## NaCaLuH6 (P-6), neutral He interstitial, 27-atom cell, from the pure elements
AM05 results
remark: doubtful: it includes the strain energy of another functional's geometry
E_form: 0.82 eV

## Sr3PtGa3Ge2 (P31m), neutral Ge vacancy, 27-atom cell, from the pure elements
PBEsol results
E_form: 0.60 eV

## HfIr2In (I4/mmm), neutral Hf vacancy, 32-atom cell, from the pure elements
HSE06 results
remark: doubtful: it includes the strain energy of another functional's geometry
E_form: 5.31 eV

## MnPd3 (No. 194), neutral oxygen interstitial defect, 24-atom supercell, Mn-rich conditions
r2SCAN results
E_form: -0.40 eV

## Ge4Si9C (No. 8), neutral germanium vacancy defect (next to 1 Ge and 3 Si), 28-site supercell, all Δμ = 0 relative to the elemental phases
AM05 results
remark: doubtful: it includes the strain energy of another functional's geometry
E_form: 2.32 eV

## HfPtSe2Te2 (No. 164), neutral selenium on the hafnium site, 24-site supercell, all Δμ = 0 relative to the elemental phases
HSE06 results
remark: doubtful: it includes the strain energy of another functional's geometry
E_form: 4.34 eV

## ordered Mg0.5Cd0.5S (No. 156), neutral magnesium vacancy defect (site 2 of 3), 48-site supercell, all Δμ = 0 relative to the elemental phases
PET-OMat-S (machine-learned potential) results
E_form: 5.08 eV

## SrZrPd2 (No. 123), neutral palladium vacancy defect, 32-site supercell, all Δμ = 0 relative to the elemental phases
PBEsol results
E_form: 2.01 eV

## ZrNbO4 (No. 12), neutral zirconium vacancy defect, 36-site supercell, all Δμ = 0 relative to the elemental phases
PBEsol results
E_form: 3.34 eV

## Pd5CuSn2 (No. 55), neutral palladium vacancy defect (site 2 of 3), 32-site supercell, all Δμ = 0 relative to the elemental phases
PBEsol results
E_form: 1.34 eV

## YbNiC2 (No. 38), neutral carbon vacancy defect, 32-site supercell, all Δμ = 0 relative to the elemental phases
PET-OMat-S (machine-learned potential) results
E_form: 1.35 eV

## SrZnSb2 (No. 139), neutral zinc on the antimony site (8-fold site), 40-site supercell, all Δμ = 0 relative to the elemental phases
BLYP results
remark: doubtful: it includes the strain energy of another functional's geometry
E_form: 0.05 eV

## NbRu2Pt (No. 123), neutral platinum on the niobium site, 32-site supercell, all Δμ = 0 relative to the elemental phases
PBEsol results
E_form: 2.44 eV

## Cs2TlCl5 (No. 107), neutral thallium vacancy defect, 32-site supercell, all Δμ = 0 relative to the elemental phases
LDA results
remark: doubtful: it includes the strain energy of another functional's geometry
E_form: 3.94 eV

## Cd5ZnS4Se2 (Cm), neutral Cd vacancy (site 4 of 5), 24-atom cell, from the pure elements
PBEsol results
remark: doubtful
E_form: 3.71 eV

## Sr5Ag2In (No. 69), neutral indium vacancy defect, 32-site supercell, all Δμ = 0 relative to the elemental phases
PBEsol results
E_form: 1.52 eV

## MgZn6Te7 (No. 160), neutral zinc vacancy defect (site 6 of 6), 42-site supercell, all Δμ = 0 relative to the elemental phases
r²SCAN+SOC results
remark: doubtful: it includes the strain energy of another functional's geometry
E_form: 2.49 eV

## copper(III) fluoride (No. 204), neutral copper self-interstitial, 32-atom supercell, F-rich conditions
r²SCAN+D4 results
E_form: 3.09 eV

## KLuO2 (P63/mmc), neutral H interstitial, 32-atom cell, from the pure elements
PBEsol results
E_form: 2.74 eV

## Ba3Ta2O7 (No. 139), neutral tantalum vacancy defect, 24-site supercell, all Δμ = 0 relative to the elemental phases
r2SCAN results
E_form: 4.42 eV

## Hf4Ta2Al3C3 (C2/c), neutral Al vacancy (site 1 of 2), 24-atom cell, from the pure elements
PET-OMat-S (machine-learned potential) results
E_form: 2.63 eV

## ScRhZn4 (No. 216), neutral rhodium on the zinc site, 24-site supercell, all Δμ = 0 relative to the elemental phases
PBEsol results
E_form: 0.59 eV

## HfTaSe2Te2 (No. 2), neutral selenium on the tellurium site (next to 1 Hf and 2 Ta), 24-site supercell, all Δμ = 0 relative to the elemental phases
rVV10 results
remark: doubtful: it relaxed to a cell whose proportions differ from the given one's by over 8%
E_form: -0.71 eV

## ordered Ga0.875Al0.125Sb (No. 25), neutral aluminum on the gallium site (site 3 of 5), 32-site supercell, all Δμ = 0 relative to the elemental phases
PBEsol results
E_form: 0.02 eV

## Ba4GeP (No. 123), neutral barium vacancy defect, 24-site supercell, all Δμ = 0 relative to the elemental phases
r²SCAN+SOC results
remark: doubtful: it includes the strain energy of another functional's geometry
E_form: 1.08 eV

## Sc3SiC (No. 221), neutral scandium vacancy defect, 40-site supercell, all Δμ = 0 relative to the elemental phases
HSE06 results
remark: doubtful: it includes the strain energy of another functional's geometry
E_form: 2.28 eV

## Pd5SnSe2, neutral selenium vacancy defect in a sheet, 32-site supercell, all Δμ = 0 relative to the elemental phases
HSE06 results
remark: doubtful: it includes the strain energy of another functional's geometry
E_form: 1.56 eV

## Hf2ZrCr2N5 (No. 166), neutral nitrogen self-interstitial, 40-site supercell, all Δμ = 0 relative to the elemental phases
PBEsol results
E_form: 1.39 eV

## RaMn2O3 (No. 12), neutral fluorine interstitial defect, 36-site supercell, all Δμ = 0 relative to the elemental phases
r2SCAN results
E_form: -3.01 eV

## MgZn3S2Te2 (No. 6), neutral zinc vacancy defect (site 2 of 3), 32-site supercell, all Δμ = 0 relative to the elemental phases
PET-MAD-S 1.6 (machine-learned potential) results
E_form: 2.50 eV

## TiTaNbIr (F-43m), neutral Ta vacancy, 32-atom cell, from the pure elements
SevenNet-0 (machine-learned potential) results
E_form: 0.42 eV

## Sr2OTe (No. 129), neutral oxygen self-interstitial, 32-site supercell, all Δμ = 0 relative to the elemental phases
r2SCAN results
E_form: -1.00 eV